Calculations on the point defect V_Ti[0] in Ba3Ti2S7 (space group I4/mmm) (pure-element reservoirs, 24-atom supercell) with DFT (PBEsol) (remark: doubtful: the cell's symmetry or starting geometry may have kept it from a lower structure) yield a defect formation enthalpy ΔH_f of 7.35 eV.